transition-state theory on r2SCAN+rVV10 (no better than guessing on published processes) predicts that the initial uptake of tetrakis(dimethylamido)zirconium after the inhibitor (dimethylamino)trimethylsilane (100 Pa; a layer with a one-molecule gap in each cell wherever it stays) on bare TiN(100) versus hydroxylated monoclinic ZrO2(-111), with 4.5 bridging OH per nm² (precursor pressure of 10 Pa) (remark: this method missed its lab check on sticking probabilities; first steps on ideal surfaces, not a film's selectivity; this approach missed its lab check on selectivity) has a decimal log of the ratio of uptake rates on TiN(100) and on ZrO2 at 150 °C of 3.1.